Computed values

We ran r2SCAN+rVV10 on BaAgSb (P63/mmc) (at 300 K) and found that its phonon frequency below which 50% of the heat is carried for a grain size of 100 nm is 49 cm⁻¹ and its phonon frequency below which 90% of the heat is carried for a grain size of 100 nm is 87 cm⁻¹.
We ran r2SCAN+U on Al1 Cr2 O6 Sc1 (R3) and found that its F$_{vib}$ including zero-point energy at 50 K is 79 meV atom⁻¹, its F$_{vib}$ including zero-point energy at 100 K is 79 meV atom⁻¹, its F$_{vib}$ including zero-point energy at 200 K is 74 meV atom⁻¹, its F$_{vib}$ including zero-point energy at 298 K is 64 meV atom⁻¹, its F$_{vib}$ including zero-point energy at 600 K is -2 meV atom⁻¹ and its F$_{vib}$ including zero-point energy at 1000 K is -144 meV atom⁻¹.
When As1 P2 Sb1 (Cm) is calculated with r2SCAN+rVV10, the square root of the a-axis mean-square displacement of Sb at 298 K is 0.116 Å, the square root of the b-axis mean-square displacement of Sb at 298 K is 0.096 Å, the rms displacement of Sb along c at 298 K is 0.132 Å, the square root of the a-axis mean-square displacement of As at 298 K is 0.112 Å, the square root of the b-axis mean-square displacement of As at 298 K is 0.101 Å and the rms displacement of As along c at 298 K is 0.137 Å.
We ran HSE06 + spin-orbit coupling on conduction-band electrons in Sc1 Se3 Si1 (R$\bar{3}$) and found that its S (900 K, doping 1e+18 cm⁻³) is -719 μV/K, its S (900 K, doping 1e+19 cm⁻³) is -521 μV/K, its S (900 K, doping 1e+20 cm⁻³) is -323 μV/K and its S (900 K, doping 1e+21 cm⁻³) is -132 μV/K.